Calculated properties

Q: What does LDA give for a bilayer of α-In2Se3-type Ga2Se3 (fourfold side down) on α-In2Se3-type Ga2Se3 (fourfold side up) in AcBbA AcCbA stacking (sites lettered from the bottom, anions in capitals) (remark: not checked against measurements)?
A: The energy relative to AcBbA BaAcB stacking is 61.08 meV per unit cell and the d_int (distance between the layers' facing atomic planes) is 3.853 Å.

Q: What does LDA give for a bilayer of α-In2Se3-type Ga2S3 (fourfold side down) on α-In2Se3-type Ga2S3 (fourfold side up) in AcBbA AcCbA stacking (sites lettered from the bottom, anions in capitals) (remark: not checked against measurements)?
A: The energy relative to AcBbA BaAcB stacking is 54.47 meV per unit cell and the d_int (distance between the layers' facing atomic planes) is 3.764 Å.